Simulation summary

| compound | symmetry | system | method | remark | surface energy γ [J m⁻²] |
|---|---|---|---|---|---|
| platinum disulphide (PtS2) | No. 227 | (311) surface | r²SCAN | may be polar | 0.95 |
| HfBiSrO4 | No. 107 | (100) surface | r²SCAN | - | 0.33 |